Simulation summary

At the r2SCAN+U level, TaMo2O8 (space group Cm, No. 8) shows an energy separation to the next valence band of the same spin of 1.68 eV.